We ran PBEsol on r2SCAN geometries on Ga migration by the vacancy mechanism in TiC [Fm-3m] (on C's site, paired with a vacancy of C) (remark: not checked against measurements) and found that its vacancy–solute binding energy, positive for attraction is 0.08 eV. We ran optB86b-vdW on r2SCAN geometries on Ag diffusion via vacancies in hexagonal niobium boride (NbB2) [P6/mmm, No. 191] (occupying the Nb lattice site, associated with a missing Nb atom) (remark: not checked against measurements) and found that its vacancy–solute binding energy, positive for attraction is 0.04 eV. We ran DFT-r2SCAN on Ga diffusion via vacancies in cubic Ru-Ti compound RuTi [Pm-3m, No. 221] (occupying the Ru lattice site, associated with a missing Ru atom) (remark: not checked against measurements) and found that its vacancy–solute binding energy, positive for attraction is 0.09 eV. We ran DFT-r2SCAN on Ga diffusion via vacancies in cubic hafnium carbide (HfC) [Fm-3m, No. 225] (occupying the C lattice site, associated with a missing C atom) (remark: not checked against measurements) and found that its vacancy–solute binding energy, positive for attraction is 0.06 eV. We ran optB86b-vdW on r2SCAN geometries on Y diffusion via vacancies in cubic Ni-Al compound NiAl [Pm-3m, No. 221] (starting from an Y_Ni–V_Ni pair, whose minimum-energy arrangement puts Y on the Al sublattice) (remark: not checked against measurements; may not be converged with the cell's size; the host rearranges differently round the pair and the lone vacancy) and found that its vacancy–solute binding energy, positive for attraction is 0.49 eV. When K migration by the vacancy mechanism in RuSi [Pm-3m] (on Si's site, paired with a vacancy of Si) is calculated with DFT-r2SCAN (remark: not checked against measurements; may not be converged with the cell's size), the vacancy–solute binding energy, positive for attraction is -0.45 eV. When La diffusion via vacancies in hexagonal titanium silicide (Ti5Si3) [P63/mcm, No. 193] (occupying the Ti lattice site, associated with a missing Ti atom) is calculated with DFT-r2SCAN (remark: not checked against measurements), the vacancy–solute binding energy, positive for attraction is 0.63 eV. We ran optB86b-vdW on r2SCAN geometries on Pt diffusion via vacancies in orthorhombic molybdenum carbide (Mo2C) [Pbcn, No. 60] (on the Mo site, paired with a V_Mo, axes a < c < b) (remark: not checked against measurements) and found that its vacancy–solute binding energy, positive for attraction is 0.47 eV. When Os diffusion via vacancies in tetragonal iridium oxide (IrO2) [P42/mnm, No. 136] (occupying the Ir lattice site, associated with a missing Ir atom) is calculated with PBEsol on r2SCAN geometries (remark: not checked against measurements), the vacancy–solute binding energy, positive for attraction is 0.47 eV. When Pd migration by the vacancy mechanism in HfN [Fm-3m] (on Hf's site, paired with a vacancy of Hf) is calculated with optB86b-vdW on r2SCAN geometries (remark: not checked against measurements), the vacancy–solute binding energy, positive for attraction is 0.10 eV. We ran optB86b-vdW on r2SCAN geometries on Pt migration by the vacancy mechanism in NbSi2 [P6222] (on Nb's site, paired with a vacancy of Nb) (remark: not checked against measurements) and found that its vacancy–solute binding energy, positive for attraction is 0.36 eV. We ran DFT-r2SCAN on Sc diffusion via vacancies in trigonal niobium nitride (Nb2N) [P-31m, No. 162] (occupying the Nb lattice site, associated with a missing Nb atom) (remark: not checked against measurements) and found that its vacancy–solute binding energy, positive for attraction is -0.03 eV. When Cd diffusion via vacancies in cubic Ru-Al compound RuAl [Pm-3m, No. 221] (occupying the Ru lattice site, associated with a missing Ru atom) is calculated with DFT-r2SCAN (remark: not checked against measurements), the vacancy–solute binding energy, positive for attraction is 0.25 eV. We ran DFT-r2SCAN on Hf diffusion via vacancies in tetragonal molybdenum silicide (MoSi2) [I4/mmm, No. 139] (occupying the Mo lattice site, associated with a missing Mo atom) (remark: not checked against measurements; may not be converged with the cell's size) and found that its vacancy–solute binding energy, positive for attraction is 0.09 eV. When Pt migration by the vacancy mechanism in TiTaN2 [I41/amd] (an ordered alloy, on N's site, paired with a vacancy of N) is calculated with DFT-r2SCAN (remark: not checked against measurements), the vacancy–solute binding energy, positive for attraction is 0.25 eV. We ran RPBE on r2SCAN geometries on Cd diffusion via vacancies in orthorhombic titanium silicide (TiSi) [Pnma, No. 62] (replacing silicon, paired with a silicon vacancy, with b < c < a) (remark: not checked against measurements) and found that its vacancy–solute binding energy, positive for attraction is 0.16 eV.